Calculated properties

optB88-vdW predicts that La2CuSi3 [P-6m2] has an E_f of -0.62 eV/atom.
RPA@PBEsol gives VRh2Ga [Fm-3m] (remark: doubtful: it includes the strain energy of another functional's geometry) an E_f of -0.57 eV/atom.
HSE06 predicts that LaHgSi [P63/mmc] has an E_f of -0.63 eV/atom.
SevenNet-0 (machine-learned potential) gives Zn3Se2Te [Imm2] an E_f of -0.63 eV/atom.
r2SCAN gives ZrPtNiCu [Pmmm] an E_f of -0.47 eV/atom.
MACE-MPA-0 (machine-learned potential) gives Sr4Bi2O [I4/mmm] an E_f of -1.52 eV/atom.
PET-OMat-S (machine-learned potential) predicts that SrAu5 [P6/mmm] has an E_f of -0.47 eV/atom.
vdW-DF-cx predicts that LaGaAl [C2/m] (remark: doubtful: it includes the strain energy of another functional's geometry) has an E_f of -0.59 eV/atom.
r2SCAN predicts that MgAl2Se4 [I-4] has an E_f of -1.17 eV/atom.
r2SCAN gives MgLa2TiO6 [P21/c] an E_f of -3.57 eV/atom.
r2SCAN+D3(BJ) predicts that brownmillerite-type Ca2Al2O5 has an E_f of -3.36 eV/atom. In experiments on Ca2Al2O5 (amorphous), the formation enthalpy is -695 kcal/mol (298 K, glass).
MACE-MPA-0 (machine-learned potential) gives Zr2LiS4 [P2/m] an E_f of -1.57 eV/atom.